DFT results

Ga5PtSc (space group P4/mmm, #123)
functional: DFT (r2SCAN)
interband ε2 (3 eV): 16
interband ε2 (5 eV): 9.6

Sn3Ir4MgCa2 (space group P-4m2, #115)
functional: DFT (r2SCAN)
interband ε2 (3 eV): 10
interband ε2 (5 eV): 5.6

Zr6NiBi2 (space group P-62m)
functional: DFT (r2SCAN)
interband ε2 (3 eV): 14
interband ε2 (5 eV): 10

AlMn2C (space group P6_3/mmc, #194)
functional: DFT (r2SCAN)
interband ε2 (0.5 eV): 36
interband ε2 (0.75 eV): 27
interband ε2 (1 eV): 26
interband ε2 (1.25 eV): 34
interband ε2 (1.5 eV): 22
interband ε2 (2 eV): 24

IrSrO3 (space group C2/c, #15)
functional: DFT (r2SCAN)
interband ε2 (0.5 eV): 22
interband ε2 (0.75 eV): 5.4
interband ε2 (1 eV): 1.9
interband ε2 (1.25 eV): 1.1
interband ε2 (1.5 eV): 3.3
interband ε2 (2 eV): 8.7

Ir5Ce (space group P6/mmm, #191)
functional: DFT (r2SCAN)
interband ε2 (3 eV): 15
interband ε2 (5 eV): 9.5

Ag5Y4La (space group P4/mmm, #123)
functional: DFT (r2SCAN)
interband ε2 (3 eV): 6.4
interband ε2 (5 eV): 5.6

AuPt9Mg2 (space group P4/mmm, #123)
functional: DFT (r2SCAN)
interband ε2 (3 eV): 11
interband ε2 (5 eV): 4.7

Lu5Ga3 (space group P63/mcm)
functional: DFT (r2SCAN)
interband ε2 (0.5 eV): 57
interband ε2 (0.75 eV): 45
interband ε2 (1 eV): 27
interband ε2 (1.25 eV): 24
interband ε2 (1.5 eV): 22
interband ε2 (2 eV): 17

AuPd3Ca2As4 (space group P-4m2, #115)
functional: DFT (r2SCAN)
interband ε2 (0.5 eV): 45
interband ε2 (0.75 eV): 62
interband ε2 (1 eV): 37
interband ε2 (1.25 eV): 29
interband ε2 (1.5 eV): 21
interband ε2 (2 eV): 8.5

MnF3 (manganese trifluoride) (space group Pm-3m, #221)
functional: r²SCAN+U
interband ε2 (3 eV): 0.03
interband ε2 (5 eV): 0.06

Ga3Ti2Zr3 (space group P6_3/mcm, #193)
functional: DFT (r2SCAN)
interband ε2 (0.5 eV): 42
interband ε2 (0.75 eV): 38
interband ε2 (1 eV): 31
interband ε2 (1.25 eV): 27
interband ε2 (1.5 eV): 25
interband ε2 (2 eV): 22

YLaBa2S4 (space group P2/m, #10)
functional: r²SCAN+rVV10
interband ε2 (3 eV): 0.35
interband ε2 (5 eV): 4.1

AuRa2 (space group Pnnm, #58)
functional: DFT (r2SCAN)
interband ε2 (0.5 eV): 16
interband ε2 (0.75 eV): 27
interband ε2 (1 eV): 26
interband ε2 (1.25 eV): 24
interband ε2 (1.5 eV): 19
interband ε2 (2 eV): 13

Sc4NS3 (space group Cmmm, #65)
functional: DFT (r2SCAN)
interband ε2 (3 eV): 3.2
interband ε2 (5 eV): 7.7

Cu4Au3Al4 (space group I4/mmm)
functional: DFT (r2SCAN)
interband ε2 (0.5 eV): 42
interband ε2 (0.75 eV): 35
interband ε2 (1 eV): 38
interband ε2 (1.25 eV): 30
interband ε2 (1.5 eV): 28
interband ε2 (2 eV): 16

MAX-phase AlTi2N
functional: DFT (r2SCAN)
interband ε2 (0.5 eV): 23
interband ε2 (0.75 eV): 25
interband ε2 (1 eV): 27
interband ε2 (1.25 eV): 28
interband ε2 (1.5 eV): 22
interband ε2 (2 eV): 14

PtPd6Sr3B2 (space group R-3m, #166)
functional: DFT (r2SCAN)
interband ε2 (3 eV): 8.7
interband ε2 (5 eV): 5.8

RhBiBa2O6 (space group Fm-3m, #225)
functional: DFT (r2SCAN)
interband ε2 (3 eV): 8.4
interband ε2 (5 eV): 2.4

AuPt2Ba2 (space group C2/c, #15)
functional: DFT (r2SCAN)
interband ε2 (3 eV): 11
interband ε2 (5 eV): 7.1

ZnPt9Nb2 (space group P4/mmm, #123)
functional: DFT (r2SCAN)
interband ε2 (3 eV): 29
interband ε2 (5 eV): 8.0

Pt5Mg (space group Cmmm, #65)
functional: DFT (r2SCAN)
interband ε2 (3 eV): 13
interband ε2 (5 eV): 4.5

GaVTaC (space group P-3m1, #164)
functional: DFT (r2SCAN)
interband ε2 (0.5 eV): 43
interband ε2 (0.75 eV): 23
interband ε2 (1 eV): 28
interband ε2 (1.25 eV): 27
interband ε2 (1.5 eV): 23
interband ε2 (2 eV): 19

Ni5GeTe2 (space group I4/mmm, #139)
functional: r²SCAN+rVV10
interband ε2 (3 eV): 6.3
interband ε2 (5 eV): 7.7